DFT results

* W5CrN6 (P3m1, No. 156), neutral vacancy on the W sublattice (V_W) (site 5 of 5), 48-atom host supercell, chemical potentials taken from the elemental phases: SOGGA11 (remark: doubtful: it includes the strain energy of another functional's geometry) defect formation energy 2.4 eV
* Hf3Sn2Se5Te5 (P1, No. 1), neutral vacancy on the Te sublattice (V_Te) (site 3 of 5), 30-atom host supercell, chemical potentials taken from the elemental phases: TM (remark: doubtful: it includes the strain energy of another functional's geometry) defect formation energy 2.4 eV
* LaGaAl3 (I4mm), neutral Al vacancy (4-fold site), 45-atom cell, from the pure elements: r²SCAN defect formation energy 0.8 eV
* HfZrAu2 (P4mm), neutral Au vacancy (next to 8 Au, 4 Hf and 2 Zr), 32-atom cell, from the pure elements: r²SCAN defect formation energy 2.1 eV